crystal  symmetry  method  result
SrSnF<sub>4</sub> (strontium tin fluoride)  P4/mmm  r2SCAN + SOC  valence-band spin splitting 0.00 meV; spin-splitting parameter α of the valence band 0.00 eV Å; spin-splitting energy ΔE (CB) 0.00 meV; conduction band spin splitting parameter α<sub>c</sub> 0.00 eV Å
CaHg(CO3)2  R-3  r2SCAN + SOC  valence-band spin splitting 0.00 meV; spin-splitting parameter α of the valence band 0.00 eV Å; spin-splitting energy ΔE (CB) 0.00 meV; conduction band spin splitting parameter α<sub>c</sub> 0.00 eV Å
Li2Ga2GeS6  Fdd2  r2SCAN + SOC  valence-band spin splitting 0.00 meV; spin-splitting energy ΔE (CB) 0.00 meV
Bi<sub>2</sub>S<sub>6</sub>O<sub>21</sub>  P-1  r2SCAN + SOC  valence-band spin splitting 0.00 meV; spin-splitting parameter α of the valence band 0.00 eV Å; spin-splitting energy ΔE (CB) 0.00 meV; conduction band spin splitting parameter α<sub>c</sub> 0.00 eV Å
Cs<sub>3</sub>At<sub>2</sub>Br  P-3m1  r2SCAN + SOC  valence-band spin splitting 0.00 meV; spin-splitting parameter α of the valence band 0.00 eV Å; spin-splitting energy ΔE (CB) 0.00 meV; conduction band spin splitting parameter α<sub>c</sub> 0.00 eV Å
HfO<sub>2</sub> (hafnium oxide)  Pbcn  r2SCAN + SOC  valence-band spin splitting 0.00 meV; spin-splitting parameter α of the valence band 0.00 eV Å; spin-splitting energy ΔE (CB) 0.00 meV; conduction band spin splitting parameter α<sub>c</sub> 0.00 eV Å
Sr2Pb(OH)8  P21/c  r2SCAN + SOC  valence-band spin splitting 0.00 meV; spin-splitting parameter α of the valence band 0.00 eV Å; spin-splitting energy ΔE (CB) 0.00 meV; conduction band spin splitting parameter α<sub>c</sub> 0.00 eV Å
Pb<sub>2</sub>HgO<sub>2</sub>Cl<sub>2</sub>  C2/m  r2SCAN + SOC  valence-band spin splitting 0.00 meV; spin-splitting parameter α of the valence band 0.00 eV Å; spin-splitting energy ΔE (CB) 0.00 meV; conduction band spin splitting parameter α<sub>c</sub> 0.00 eV Å
orthorhombic scandium tungstate  -  r2SCAN + SOC  valence-band spin splitting 0.00 meV; spin-splitting parameter α of the valence band 0.00 eV Å; spin-splitting energy ΔE (CB) 0.00 meV; conduction band spin splitting parameter α<sub>c</sub> 0.00 eV Å
C<sub>12</sub>H<sub>14</sub>CdN<sub>4</sub>O<sub>7</sub>S  Cc  r2SCAN + SOC  valence-band spin splitting 0.00 meV; spin-splitting energy ΔE (CB) 0.00 meV
BaTe3  P-421m  r2SCAN + SOC  valence-band spin splitting 2 meV; spin-splitting parameter α of the valence band 0.10 eV Å; spin-splitting energy ΔE (CB) 23 meV
Hf<sub>2</sub>ON<sub>2</sub>  P1  r2SCAN + SOC  valence-band spin splitting 7 meV; spin-splitting energy ΔE (CB) 0.00 meV